Q: What does PBE give for ScInAl2O6 [R3]?
A: The average electron effective mass is 0.42 m₀.

Q: What does LDA give for ordered Sn0.2Si0.8C [R3m, No. 160] ((10-10) biaxial strain, ε = +1%) (remark: doubtful: the gap is so narrow that the bands may be inverted)?
A: The average electron effective mass is 0.31 m₀.

Task: estimate the GLLB-SC result for ordered Ga0.5Al0.5Sb [P3m1, No. 156].
Answer: average electron effective mass 0.12 m₀

Q: What does r2SCAN+rVV10 give for LiAgCl2 [R-3m, No. 166] (ε_[0001] = -2%, uniaxial)?
A: The average electron effective mass is 0.40 m₀.

Task: estimate the PBEsol result for LaScO3 [P3m1, No. 156] (P = 8 GPa).
Answer: average electron effective mass 1.04 m₀

Task: estimate the PBE result for Bi2VSbO8 [I-4, No. 82] (at the lattice parameters of Bi2VAsO8) (remark: doubtful).
Answer: average electron effective mass 2.40 m₀

Task: estimate the PBE result for a two-dimensional crystal of ordered MoSe1.75S0.25.
Answer: average electron effective mass 0.65 m₀

Q: What does LDA+U give for Hf3TiO8 [C222] (+2% biaxial strain in the (001) plane, other dimensions held)?
A: The average electron effective mass is 0.97 m₀.

Q: What does r2SCAN give for ordered Ge1.5Si1.5N4 [Cc, No. 9] ((001) biaxial strain, ε = -0.75%)?
A: The average electron effective mass is 0.37 m₀.

Q: What does r2SCAN give for Cd5ZnS5Se [P2, No. 3] (ε_[001] = +1.5%, uniaxial)?
A: The average electron effective mass is 0.15 m₀.

Task: estimate the LAK result for H12CrN4Cl2I [C2/m].
Answer: average electron effective mass 1.78 m₀

Q: What does r2SCAN+D3(BJ) give for WMoS2Te2 [Cm, No. 8] ((100) biaxial strain, ε = +0.75%)?
A: The average electron effective mass is 0.56 m₀.

Q: What does revPBE give for ScSnSe2I [I-4m2, No. 119]?
A: The average electron effective mass is 0.24 m₀.

Task: estimate the r2SCAN result for orthorhombic V2O5 [Pmmn, No. 59] ((001) biaxial strain, ε = -1.2%).
Answer: average electron effective mass 3.01 m₀

Task: estimate the PBEsol result for K3LiZn2S4 [Imm2, No. 44] (P = 5 GPa).
Answer: average electron effective mass 0.27 m₀

Q: What does PBE give for MgO ((001) biaxial strain, ε = -0.8%)?
A: The average electron effective mass is 0.34 m₀.